crystal  system  method  remark  segregation energy at the most favorable segregation site, referenced to the lowest-energy bulk Mo site (negative means segregation is favorable) [eV]
S at the Σ19 (116)[1-10] symmetric tilt grain boundary in bcc Mo  1.63 solute atoms per nm²  RPBE  the same calculation in r2SCAN missed its lab check  -2.96